Relaxed structures from a DFT study of interstitial O near the interface of amorphous HfO2 on amorphous SiO2

They can include metastable forms and reference structures, such as a clean host or a free molecule. Learned potentials proposed many of the starting structures, and made any amorphous part.

A periodic cell (Hf80O301Si70), relaxed in HSE06:
451
Lattice="11 11 0 -11 11 0 0 0 24.3671" pbc="T T T"
Hf -2.987 7.374 0.145
O -3.95 14.686 0.077
O 7.029 14.715 0.066
Hf -2.969 18.372 0.146
Hf 3.343 10.79 0.217
Si -2.999 13.367 0.18
Si 7.987 13.403 0.191
Hf -7.742 10.793 0.274
O 1.188 3.353 0.529
O 0.81 19.774 0.508
O 0.825 8.788 0.594
O 1.206 14.286 0.56
Hf -6.693 7.631 0.902
Hf 4.325 7.614 0.915
O -3.96 12.251 0.93
O 7.003 12.303 0.932
O -1.706 2.836 1.093
Hf -0.427 4.682 1.118
O -1.682 13.799 1.063
Hf -0.409 15.632 1.145
O -4.783 8.033 1.218
O 6.241 8.037 1.202
O 1.678 11.298 1.276
O -9.415 11.4 1.32
Hf -0.168 21.374 1.34
O -1.998 8.71 1.412
Hf -0.148 10.459 1.404
O -1.97 19.739 1.397
O -2.317 5.837 1.491
Hf -3.728 10.082 1.497
Hf 7.279 10.122 1.468
O -2.277 16.846 1.477
O -7.589 9.33 1.874
O 3.493 9.328 1.859
O 9.028 11.209 1.912
O -6.987 11.904 1.873
O 4.007 11.931 1.863
O -1.984 11.143 1.992
Hf -8.562 13.321 2.015
Hf 2.25 13.133 2.062
O 0.566 5.989 2.247
O 0.652 16.869 2.292
O -6.653 14.358 2.427
O 3.411 6.747 2.484
O 4.166 14.41 2.523
O 3.443 17.732 2.485
Hf -5.271 12.913 2.713
Hf 5.653 12.978 2.695
O -5.186 10.765 2.932
O 5.85 10.825 2.922
O 0.166 12.374 2.889
O 0.393 2.081 2.974
O 0.186 9.169 3.01
O -3.587 13.997 2.966
O 7.41 13.999 3.025
O 0.191 20.064 2.95
Hf -1.788 1.904 3.134
O 2.025 3.993 3.112
Hf -1.75 12.885 3.106
O -1.157 4.155 3.231
Hf -3.077 4.985 3.238
Hf 1.617 7.681 3.229
O -1.189 15.13 3.204
Hf -3.136 15.966 3.175
O 0.047 0.727 3.35
O -3.462 9.147 3.327
O 7.556 9.172 3.285
Hf 1.624 18.612 3.252
Hf -1.666 8.301 3.417
O 1.496 14.456 3.405
Hf -1.677 19.273 3.408
Hf -7.311 10.511 3.506
Hf 3.738 10.491 3.495
Hf 3.869 5.021 3.605
O -5.004 5.496 3.646
O -5.048 16.48 3.589
Hf 4.02 16.111 3.684
O 2.551 12.04 3.908
O -8.411 12.168 3.911
Hf 0.449 5.012 4.254
O -2.656 6.682 4.335
Hf 0.369 15.974 4.321
O -2.682 17.663 4.29
O -0.088 7.116 4.396
O 2.749 8.824 4.449
O -2.835 11.595 4.36
O 8.179 11.593 4.372
O -0.099 18.086 4.419
O -8.268 8.793 4.456
O 5.334 12.705 4.618
O 2.184 16.975 4.592
O 2.169 6.079 4.667
O -5.618 12.671 4.652
Hf 6.674 10.115 4.839
Hf -4.357 10.11 4.857
Hf 1.119 12.971 4.988
Hf 1.103 1.794 5.119
O -1.015 2.258 5.195
O -6.353 10.185 5.215
O 4.69 10.191 5.211
O -1.006 13.324 5.151
O -1.698 9.083 5.326
O -7.07 14.917 5.331
O 3.878 14.895 5.318
O -1.728 20.075 5.316
O -3.319 4.443 5.45
O 6.143 8.187 5.42
O -3.371 15.417 5.397
O -4.876 8.185 5.455
O 1.31 3.779 5.617
O 4.469 6.319 5.564
Hf -4.487 17.226 5.591
O 4.481 17.298 5.558
Hf -4.448 6.238 5.701
O 0.283 11.168 5.683
O 1.267 14.871 5.815
O -10.709 11.112 5.933
O -0.762 5.278 5.991
O -0.835 16.273 6.018
Hf -6.907 8.375 6.124
Hf 4.124 8.382 6.121
Hf -1.803 11.322 6.069
Hf 9.191 11.316 6.117
Hf -1.139 7.277 6.208
Hf -1.191 18.273 6.22
Hf -6.536 13.216 6.348
Hf 4.442 13.206 6.336
Hf -1.955 14.611 6.544
Hf -1.869 3.613 6.566
Hf 2.773 5.17 6.563
O 2.423 12.641 6.609
Hf 2.742 16.141 6.575
O -3.699 10.637 6.695
O 7.279 10.668 6.689
O -8.546 12.628 6.673
O -2.984 17.742 7.027
O -2.928 6.789 7.051
O 0.482 8.04 7.124
O -2.626 12.818 7.138
Hf 0.832 10.082 7.224
O 8.383 12.839 7.169
O 0.43 18.965 7.166
O 2.779 9.703 7.337
O -8.275 9.712 7.396
O 3.133 18.011 7.421
O 3.198 7.001 7.48
O -6.109 11.56 7.537
O 4.882 11.575 7.534
Hf 0.751 20.983 7.489
O -5.076 13.882 7.605
O 5.913 13.894 7.58
O -1.181 10.319 7.763
O 3.422 3.693 7.94
O -5.943 8.735 7.885
O 5.083 8.753 7.884
O 9.71 10.319 7.865
O 3.43 14.676 7.926
O 0.053 3.072 7.961
O 1.263 5.505 7.981
O 0.006 14.021 8.019
O 1.272 16.464 8.049
O -5.155 5.779 8.058
O -5.204 16.749 8.125
Hf -4.227 11.965 8.226
Hf 6.758 12.001 8.227
Hf 1.84 2.235 8.544
O -2.168 4.261 8.474
Hf 1.831 13.243 8.501
O -2.203 15.243 8.455
O 0.91 11.445 8.695
Hf 1.681 7.406 8.779
O -10.182 11.504 8.837
Hf 1.707 18.35 8.817
Hf -3.19 6.041 8.935
Hf -6.967 10.325 8.944
Hf 4.027 10.334 8.937
Hf -3.228 17.018 8.927
Hf -0.155 4.635 9.223
O -1.187 6.502 9.232
Hf -5.892 15.005 9.249
Hf 5.112 15.011 9.22
Hf -0.193 15.608 9.226
Hf -6.081 7.364 9.336
Hf 4.895 7.358 9.311
O -1.226 17.477 9.26
O -7.663 12.254 9.516
O 3.335 12.273 9.505
O 0.454 19.92 9.54
O 0.432 8.926 9.59
O -4.896 10.429 9.577
O 6.101 10.457 9.583
O -2.567 12.104 9.641
O -7.795 8.463 9.673
O 3.184 8.488 9.654
Hf -0.892 10.795 9.732
O 8.411 12.183 9.666
O -4.052 7.606 9.787
O 6.931 7.595 9.792
Hf 10 10.895 9.822
O 3.786 16.789 9.903
O 3.796 5.785 9.958
O 5.968 13.228 10.039
O -5.039 13.191 10.06
O -4.128 4.652 10.176
O -4.112 15.605 10.188
O 1.385 3.525 10.287
O 1.389 14.533 10.273
O 1.073 6.24 10.46
O 1.07 17.261 10.515
Hf -3.032 13.888 10.58
Hf 7.97 13.959 10.601
O -1.919 9.264 10.663
O 9.057 9.272 10.653
O -1.148 3.715 10.888
Hf -0.582 7.657 10.885
O -1.167 14.685 10.879
Hf -0.595 18.683 10.873
Hf -3.932 9.347 10.983
Hf 7.036 9.341 10.984
O -7.018 14.627 11.021
O 3.997 14.643 10.999
O -0.161 11.904 11.139
O -0.279 0.916 11.296
O -5.86 8.323 11.291
O 5.121 8.329 11.279
O -7.092 10.57 11.268
O 3.905 10.583 11.252
Hf -6.801 12.655 11.399
Hf 4.197 12.668 11.383
Hf 2.607 5.073 11.458
Hf 2.599 16.057 11.454
O -2.046 6.614 11.843
Hf 0.277 2.641 11.934
Hf 0.275 13.62 11.881
O -2.005 17.653 11.909
O 7.355 10.886 12.146
Si -6.804 9.291 12.209
Si 4.18 9.303 12.193
O -3.666 10.876 12.162
O 2.377 12.891 12.34
O -8.635 12.886 12.357
O -3.15 13.417 12.442
O 7.842 13.447 12.448
O 0.381 7.773 12.572
O 0.345 18.966 12.554
O -5.568 12.548 12.912
O 5.44 12.545 12.891
O 1.049 15.356 12.948
O 1.006 4.373 13.016
O 3.497 5.916 13.01
O -3.725 8.188 12.954
O 7.263 8.208 12.978
O -8.058 8.698 13.034
O 2.912 8.711 12.992
Si -4.005 12.172 13.048
Si 7.006 12.178 13.037
O 3.497 16.886 13.017
Si -2.612 7.01 13.277
Si -2.588 18.073 13.327
O -5.772 9.719 13.417
O 5.216 9.732 13.4
O 0.352 1.972 13.835
Si 1.836 12.436 13.833
O 0.323 12.951 13.771
Si -9.143 12.433 13.865
O -9.057 10.857 13.995
O 1.909 10.861 13.965
O -3.303 5.805 14.09
Si 0.058 7.562 14.126
Si -4.809 8.645 14.131
Si 6.177 8.68 14.15
Si 0.064 18.645 14.099
O -1.332 15.179 14.24
O -3.265 16.881 14.169
O -1.549 7.739 14.261
Si 2.265 9.363 14.343
O -1.535 18.827 14.304
O -1.348 4.169 14.396
Si 4.335 6.058 14.375
O -5.608 7.283 14.385
O 5.369 7.327 14.437
Si -8.692 9.362 14.385
Si 0.261 15.588 14.394
Si 4.343 17.028 14.378
Si 0.254 4.557 14.493
O -3.558 11.898 14.575
O 7.46 11.909 14.565
O -5.904 15.639 14.594
O 5.056 15.588 14.629
O 0.44 17.172 14.593
O 0.437 6.137 14.744
O 0.936 8.658 14.906
O -8.157 13.114 14.924
O 2.792 13.138 14.904
O 0.982 19.654 14.947
Si -2.563 15.777 15.13
Si -2.635 4.796 15.177
O -3.92 9.353 15.278
O 7.075 9.396 15.29
O 3.351 9.338 15.53
O -7.619 9.344 15.589
O 3.473 6.29 15.744
Si -3.361 10.833 15.746
Si 7.728 10.853 15.732
O -3.746 14.835 15.736
O -3.792 3.813 15.775
O 0.729 14.931 15.791
O 3.541 17.325 15.773
O 0.743 3.884 15.879
Si -5.358 14.943 15.955
Si 5.588 14.878 15.992
O 9.288 10.916 16.204
O -1.833 10.91 16.298
O 4.927 13.422 16.291
O -5.994 13.486 16.259
O -2.045 5.642 16.42
Si -7.525 13.005 16.402
Si 3.368 12.993 16.402
O -1.82 16.444 16.397
O 0.256 12.494 16.813
O 0.395 1.412 16.868
O 3.033 11.52 16.945
Si 3.369 9.957 17.015
O -4.267 11.237 17.012
O -7.737 11.532 16.994
Si -7.618 9.944 17.084
O 6.962 11.279 17.078
Si 0.872 13.991 17.092
Si 0.97 2.927 17.154
Si 4.183 6.199 17.203
O 5.044 15.768 17.248
O -5.902 15.851 17.203
Si 4.312 17.223 17.204
O 2.573 2.925 17.382
O -5.431 7.229 17.381
Si 10.075 11.641 17.434
O 2.469 13.937 17.367
O 5.24 7.385 17.503
Si -1.013 11.704 17.454
O 4.836 9.905 17.581
O -6.227 9.667 17.794
Si -2.009 5.759 18.019
O 2.434 9.068 17.977
O -8.673 9.154 18.016
Si -2.091 16.741 17.952
O -3.435 17.556 18.084
O -1.77 1.789 18.233
Si -4.842 10.328 18.193
Si 6.21 10.387 18.168
O -1.886 12.851 18.224
O 3.061 6.444 18.345
O 0.125 14.515 18.439
O 3.253 17.621 18.354
O 0.26 3.41 18.531
O -0.672 6.53 18.484
O -3.916 9.049 18.539
O -0.871 17.602 18.526
O -3.223 6.58 18.605
Si -4.474 7.532 18.648
Si 6.428 7.522 18.588
O 7.002 9.032 18.566
O 10.414 10.549 18.584
O -0.585 10.666 18.621
O -2.18 4.307 18.679
O -2.317 15.377 18.774
Si 2.641 7.865 19.045
Si -1.239 3.079 19.065
Si -1.338 14.14 19.051
Si 2.605 18.939 19.063
O -5.026 11.249 19.483
O 5.982 11.277 19.474
O 1.224 18.508 19.696
O 1.269 7.644 19.8
Si -0.275 7.258 19.868
Si -0.326 18.23 19.895
O 5.971 7.089 20.084
O -5.189 7.223 20.061
Si -1.088 10.234 20.102
Si 9.924 10.221 20.096
O 3.727 8.355 20.156
O -1.093 8.625 20.165
O -7.448 8.457 20.285
O -1.067 19.621 20.272
O -2.572 10.778 20.417
O 8.439 10.774 20.385
O -1.324 2.883 20.683
Si -3.983 11.508 20.67
Si 7.035 11.513 20.656
O -1.346 13.887 20.664
O -3.805 13.095 20.789
O 7.218 13.096 20.794
O -0.521 6.223 21.094
Si 4.778 7.541 21.084
Si -6.338 7.615 21.116
O -0.533 17.171 21.107
O -0.099 10.898 21.204
O 10.92 10.947 21.152
Si -2.644 2.868 21.631
Si -2.657 13.857 21.623
O 3.972 6.282 21.694
O 3.913 17.308 21.704
O -3.208 4.333 21.99
O -4.666 10.966 22.014
O 6.361 10.955 21.996
O -3.205 15.322 22.003
O 5.434 8.492 22.239
O -5.624 8.514 22.276
O 1.028 1.893 22.582
Si -10.558 11.367 22.614
Si 0.437 11.358 22.647
O 1.004 12.893 22.588
O 1.016 18.549 22.587
O 2.597 4.145 22.747
Si -0.371 6.646 22.65
O 0.998 7.568 22.651
O -5.8 15.223 22.689
O 5.189 15.25 22.659
Si -0.342 17.602 22.659
O 2.59 15.141 22.779
Si 3.887 5.158 22.87
O -9.252 10.324 22.93
Si 3.869 16.172 22.87
Si 6.154 9.734 22.994
Si -4.904 9.76 23.023
O 1.744 10.316 22.965
O -2.466 13.049 23.033
Si -4.322 4.645 23.135
O -1.62 7.505 23.129
O 8.541 13.079 23.053
O -1.587 18.46 23.147
Si -4.31 15.625 23.158
Si 1.96 2.858 23.506
O -4.231 6.174 23.547
Si 1.976 13.828 23.508
Si 1.598 19.716 23.498
Si 1.592 8.722 23.57
O -4.219 17.154 23.573
O -0.275 5.391 23.676
O -0.207 16.371 23.706
O -7.825 8.64 23.848
O -3.542 9.365 23.81
O 7.516 9.357 23.782
O 10.465 11.053 23.825
O 3.189 8.637 23.857
O -0.529 11.076 23.877
O 3.109 12.83 24.1
O -7.908 12.898 24.18
O 3.924 5.938 24.276
O -5.797 10.319 24.263
O 5.285 10.3 24.253
O 3.927 16.95 24.277

A periodic cell (Hf80O301Si70, charge -1, net moment 1 μB), relaxed in HSE06:
451
Lattice="11 11 0 -11 11 0 0 0 24.3671" pbc="T T T"
Hf -2.995 7.388 0.107
O -3.927 14.682 0.084
O 7.054 14.736 0.066
Hf 3.293 10.773 0.239
Si -2.965 13.375 0.189
Si 7.981 13.395 0.192
Hf -2.979 18.385 0.172
Hf -7.748 10.839 0.308
O 1.204 3.384 0.521
O 0.784 8.694 0.478
O 0.823 19.846 0.541
O 1.192 14.296 0.57
Hf -6.702 7.646 0.921
Hf 4.311 7.617 0.923
O -3.914 12.251 0.946
O 6.964 12.3 0.89
O -1.695 2.824 1.079
Hf -0.445 4.656 1.085
O -1.653 13.809 1.071
O -4.782 8.05 1.205
O 6.222 8.035 1.209
Hf -0.392 15.665 1.161
Hf -0.189 10.298 1.276
O 1.575 11.274 1.278
O -2.344 5.855 1.423
O -1.979 8.723 1.383
O -9.412 11.469 1.368
O -1.99 19.741 1.418
Hf -0.154 21.442 1.42
Hf -3.704 10.098 1.502
Hf 7.288 10.138 1.479
O -2.263 16.85 1.494
O 3.445 9.323 1.846
O -7.581 9.354 1.892
O 8.99 11.239 1.884
O -6.974 11.944 1.89
O 3.957 11.901 1.872
O -1.905 11.147 1.983
Hf 2.224 13.129 2.082
Hf -8.563 13.394 2.064
O 0.575 5.92 2.218
O 0.663 16.897 2.306
O -6.553 14.389 2.446
O 3.431 6.773 2.519
O 4.188 14.375 2.49
O 3.425 17.737 2.492
Hf -5.236 12.926 2.721
Hf 5.661 12.957 2.69
O -5.17 10.763 2.921
O 5.826 10.814 2.906
O 0.2 9.096 2.959
O 0.25 12.58 2.993
O -3.537 14.001 2.991
O 7.393 13.981 2.97
O 0.189 20.041 2.951
Hf -1.681 1.92 3.139
O 0.484 2.529 3.075
O 2.218 4.144 3.076
Hf -3.154 4.973 3.132
Hf -1.702 12.894 3.104
O -1.271 4.225 3.226
O -1.139 15.142 3.219
Hf -3.092 15.968 3.204
Hf 1.611 7.615 3.281
O -3.433 9.163 3.317
O 7.555 9.189 3.306
Hf 1.636 18.635 3.275
O -0.086 0.584 3.418
Hf -1.663 8.26 3.414
O 1.678 14.579 3.422
Hf -1.675 19.288 3.429
Hf -7.293 10.54 3.514
Hf 3.706 10.477 3.497
Hf 3.952 5.062 3.631
O -5.083 5.476 3.602
O -4.977 16.53 3.594
Hf 3.938 16.049 3.657
O 2.561 12.041 3.934
O -8.387 12.192 3.914
Hf 0.474 4.873 4.178
O -2.738 6.66 4.267
O -2.797 11.588 4.345
Hf 0.396 16.005 4.34
O -2.65 17.676 4.322
O -0.138 7.027 4.354
O 8.173 11.611 4.376
O -0.086 18.099 4.443
O -8.263 8.823 4.472
O 2.725 8.817 4.462
O 5.359 12.688 4.631
O 2.19 17.013 4.634
O 2.123 6.078 4.712
O -5.595 12.652 4.655
Hf -4.349 10.121 4.848
Hf 6.661 10.156 4.835
Hf 1.05 1.759 5.041
Hf 1.128 13.001 4.997
O -1.049 2.278 5.221
O -6.341 10.198 5.222
O 4.67 10.191 5.207
O -1.007 13.335 5.187
O -1.661 9.02 5.315
O 3.899 14.901 5.339
O -1.713 20.084 5.335
O -3.398 4.421 5.416
O -4.874 8.205 5.434
O 6.152 8.212 5.435
O -7.018 14.934 5.354
O -3.354 15.434 5.411
O 4.476 6.343 5.526
O 1.358 3.729 5.582
Hf -4.458 6.242 5.605
Hf -4.468 17.255 5.596
O 4.48 17.314 5.568
O 0.288 11.184 5.68
O 1.277 14.886 5.83
O -0.757 5.206 5.962
O -10.723 11.109 5.95
O -0.821 16.283 6.04
Hf -6.898 8.381 6.124
Hf 4.126 8.385 6.12
Hf 9.185 11.321 6.113
Hf -1.799 11.352 6.074
Hf -1.119 7.204 6.19
Hf -1.182 18.285 6.234
Hf -6.556 13.201 6.333
Hf 4.459 13.201 6.339
Hf -1.954 3.626 6.528
Hf 2.759 5.162 6.541
O 2.441 12.648 6.618
Hf -1.944 14.626 6.558
Hf 2.769 16.155 6.596
O -3.686 10.647 6.681
O 7.272 10.667 6.695
O -8.549 12.603 6.655
O -2.936 6.726 7.008
O -2.975 17.752 7.043
O 0.483 8.016 7.101
O -2.632 12.832 7.146
Hf 0.818 10.062 7.205
O 8.375 12.831 7.186
O 0.442 18.966 7.186
O 2.767 9.688 7.344
O -8.273 9.705 7.405
O 3.213 6.985 7.477
O -6.104 11.552 7.536
O 4.879 11.569 7.543
O 3.162 18.014 7.457
Hf 0.751 20.99 7.493
O -5.09 13.874 7.599
O 5.918 13.886 7.602
O -1.183 10.321 7.752
O 3.412 3.684 7.941
O -5.933 8.74 7.887
O 5.079 8.754 7.889
O 9.709 10.315 7.875
O 3.435 14.679 7.947
O 0.068 3.053 7.98
O 1.255 5.5 7.964
O 0.014 14.025 8.031
O -5.185 5.763 8.115
O 1.284 16.472 8.062
O -5.199 16.751 8.117
Hf -4.234 11.97 8.223
Hf 6.762 11.989 8.235
Hf 1.846 2.221 8.502
O -2.173 4.249 8.463
Hf 1.838 13.236 8.5
O -2.2 15.236 8.479
O 0.914 11.435 8.675
Hf 1.686 7.398 8.76
Hf 1.714 18.357 8.833
Hf -3.203 6.025 8.914
Hf -6.968 10.323 8.943
Hf 4.017 10.33 8.94
O -10.172 11.488 8.856
Hf -3.229 17.015 8.934
Hf -0.158 4.617 9.205
O -1.194 6.495 9.209
Hf -5.896 14.998 9.229
Hf 5.113 15.01 9.239
Hf -0.18 15.614 9.236
Hf -6.083 7.358 9.328
Hf 4.893 7.355 9.309
O -1.229 17.474 9.276
O -7.656 12.25 9.514
O 3.331 12.268 9.518
O 0.431 8.917 9.566
O -4.89 10.432 9.577
O 6.093 10.446 9.593
O -2.557 12.103 9.638
O 0.448 19.917 9.561
O -7.792 8.471 9.687
O 3.183 8.48 9.657
Hf -0.885 10.795 9.72
O 8.404 12.164 9.68
O -4.046 7.603 9.771
O 6.928 7.589 9.801
Hf 10.006 10.882 9.828
O 3.793 5.781 9.948
O 3.772 16.797 9.933
O -5.03 13.188 10.048
O 5.964 13.218 10.062
O -4.112 4.637 10.187
O -4.12 15.604 10.188
O 1.391 3.53 10.293
O 1.397 14.536 10.283
O 1.074 6.241 10.443
O 1.063 17.26 10.527
Hf -3.024 13.893 10.562
Hf 7.975 13.945 10.608
O -1.911 9.263 10.651
O 9.052 9.264 10.665
O -1.146 3.707 10.885
Hf -0.584 7.646 10.859
O -1.158 14.685 10.888
Hf -0.596 18.679 10.883
Hf -3.925 9.341 10.966
Hf 7.033 9.337 10.987
O -7.011 14.626 11.012
O 4.002 14.642 11.022
O -0.142 11.9 11.126
O -0.293 0.913 11.309
O -5.851 8.321 11.29
O 5.119 8.321 11.289
O -7.087 10.569 11.27
O 3.904 10.579 11.262
Hf 2.604 5.066 11.437
Hf -6.801 12.655 11.385
Hf 4.209 12.664 11.389
Hf 2.6 16.056 11.463
O -2.048 6.607 11.825
Hf 0.287 2.639 11.92
Hf 0.281 13.615 11.878
O -1.999 17.647 11.935
Si -6.798 9.289 12.204
Si 4.177 9.296 12.198
O -3.66 10.861 12.162
O 7.343 10.876 12.16
O 2.381 12.888 12.346
O -8.629 12.879 12.355
O -3.142 13.407 12.424
O 7.842 13.439 12.459
O 0.373 7.761 12.557
O 0.347 18.975 12.563
O -3.727 8.177 12.944
O -5.563 12.546 12.897
O 5.439 12.539 12.914
O 0.998 4.369 13.014
O 3.496 5.902 13.003
O 7.261 8.204 12.99
O -8.053 8.699 13.033
O 2.905 8.704 12.992
Si -4.002 12.167 13.03
Si 7.005 12.172 13.048
O 1.045 15.353 12.956
O 3.49 16.891 13.033
Si -2.616 6.996 13.258
Si -2.584 18.079 13.346
O -5.771 9.714 13.419
O 5.206 9.723 13.413
O 0.358 1.974 13.832
Si 1.836 12.433 13.834
O 0.322 12.944 13.771
Si -9.139 12.433 13.862
O -9.054 10.857 14.007
O 1.908 10.857 13.97
O -3.311 5.785 14.063
Si 0.051 7.551 14.11
Si -4.804 8.64 14.123
Si 0.066 18.652 14.105
O -1.556 7.72 14.249
Si 6.171 8.673 14.157
O -3.257 16.892 14.201
Si 2.256 9.356 14.34
O -1.334 15.173 14.252
O -1.532 18.844 14.319
O -1.352 4.162 14.409
Si 4.332 6.046 14.366
O -5.601 7.279 14.397
O 5.364 7.317 14.439
Si -8.683 9.361 14.386
Si 0.258 15.589 14.396
Si 4.342 17.03 14.388
Si 0.251 4.55 14.491
O -3.567 11.904 14.564
O 7.472 11.899 14.574
O -5.9 15.631 14.592
O 5.047 15.585 14.637
O 0.429 17.173 14.596
O 0.432 6.131 14.742
O 0.922 8.652 14.893
O -8.153 13.115 14.923
O 2.788 13.133 14.911
O 0.995 19.649 14.956
Si -2.557 15.776 15.147
Si -2.648 4.794 15.167
O -3.91 9.351 15.266
O 7.068 9.388 15.3
O 3.337 9.327 15.532
O -7.608 9.341 15.59
O 3.466 6.275 15.736
Si -3.36 10.835 15.728
Si 7.731 10.842 15.741
O -3.743 14.834 15.748
O -3.799 3.805 15.771
O 0.738 14.938 15.793
O 3.545 17.328 15.786
O 0.743 3.882 15.88
Si -5.357 14.938 15.955
Si 5.584 14.873 15.995
O 9.291 10.895 16.223
O -1.83 10.927 16.27
O 4.923 13.418 16.299
O -5.993 13.481 16.262
O -2.086 5.663 16.408
Si -7.525 13.001 16.401
Si 3.364 12.988 16.407
O -1.803 16.428 16.416
O 0.257 12.503 16.806
O 0.395 1.407 16.869
Si 3.366 9.951 17.014
O -4.257 11.229 17.002
O -7.739 11.528 16.992
O 3.029 11.515 16.95
Si -7.612 9.941 17.084
O 6.965 11.276 17.086
Si 0.874 13.997 17.091
Si 0.969 2.923 17.152
Si 4.177 6.191 17.194
O -5.906 15.846 17.201
Si 4.316 17.221 17.216
O 5.048 15.766 17.254
O 2.572 2.92 17.382
O -5.431 7.229 17.4
Si 10.078 11.636 17.444
Si -1.015 11.711 17.435
O 2.47 13.935 17.373
O 5.228 7.382 17.494
O 4.837 9.903 17.569
O -6.221 9.674 17.801
Si -2.025 5.763 18.007
O -8.664 9.147 18.017
O 2.435 9.064 17.98
Si -2.095 16.738 17.964
O -3.45 17.541 18.062
O -1.774 1.788 18.227
Si -4.831 10.33 18.191
Si 6.208 10.379 18.168
O -1.88 12.853 18.223
O 3.055 6.433 18.336
O 0.125 14.521 18.438
O 3.254 17.612 18.366
O 0.26 3.406 18.531
O -0.684 6.538 18.452
O -3.913 9.048 18.549
O -3.23 6.573 18.63
Si 6.42 7.513 18.576
O 6.999 9.021 18.557
O 10.43 10.565 18.61
O -0.596 10.651 18.583
O -0.894 17.613 18.552
O -2.179 4.305 18.654
Si -4.477 7.533 18.669
O -2.319 15.376 18.791
Si 2.637 7.852 19.039
Si -1.243 3.079 19.058
Si -1.334 14.139 19.055
Si 2.606 18.934 19.07
O -5.005 11.267 19.471
O 5.974 11.259 19.479
O 1.22 18.507 19.692
Si -0.289 7.252 19.844
O 1.258 7.626 19.778
Si -0.329 18.242 19.913
O 5.967 7.077 20.07
O -5.192 7.23 20.081
O -1.093 8.626 20.146
Si -1.08 10.234 20.073
Si 9.928 10.236 20.121
O 3.719 8.338 20.155
O -7.453 8.453 20.295
O -1.059 19.637 20.29
O -2.556 10.786 20.414
O 8.433 10.775 20.381
O -1.335 2.888 20.674
Si -3.968 11.515 20.666
Si 7.028 11.51 20.658
O -1.33 13.886 20.667
O -3.787 13.101 20.795
O 7.211 13.095 20.78
O -0.558 6.209 21.057
Si 4.783 7.535 21.08
Si -6.343 7.62 21.137
O -0.06 10.909 21.137
O -0.526 17.192 21.132
O 10.901 10.964 21.194
Si -2.655 2.867 21.623
Si -2.64 13.862 21.632
O 3.989 6.277 21.701
O 3.912 17.308 21.721
O -3.224 4.332 21.972
O -4.663 10.973 22
O 6.36 10.963 22.003
O -3.189 15.325 22.012
O 5.445 8.495 22.217
O -5.632 8.531 22.286
O 1.03 1.92 22.586
Si -0.376 6.628 22.615
O 1.013 7.528 22.558
Si 0.443 11.342 22.602
O 0.996 12.883 22.594
O 0.999 18.604 22.611
O 2.614 4.151 22.738
Si -10.56 11.396 22.651
O -5.782 15.221 22.7
O 5.183 15.246 22.679
Si -0.345 17.641 22.682
O 2.589 15.135 22.798
Si 3.903 5.156 22.881
O 1.744 10.294 22.927
O -9.245 10.361 22.949
Si 3.866 16.171 22.892
Si 6.132 9.742 22.997
Si -4.918 9.785 23.028
O -2.44 13.055 23.04
O 8.529 13.082 23.044
Si -4.321 4.649 23.131
O -1.606 7.512 23.107
Si -4.294 15.626 23.17
O -1.606 18.48 23.16
Si 1.973 2.874 23.51
O -4.235 6.187 23.51
Si 1.605 8.678 23.486
Si 1.959 13.824 23.524
Si 1.597 19.762 23.529
O -0.286 5.376 23.64
O -4.21 17.152 23.584
O -0.191 16.41 23.724
O 3.183 8.609 23.832
O -3.547 9.392 23.807
O 7.487 9.368 23.799
O -0.563 11.012 23.787
O -7.826 8.655 23.867
O 10.481 11.101 23.876
O 3.072 12.816 24.129
O 5.222 10.296 24.224
O -7.896 12.916 24.18
O 3.932 5.933 24.288
O -5.808 10.363 24.255
O 3.929 16.957 24.293
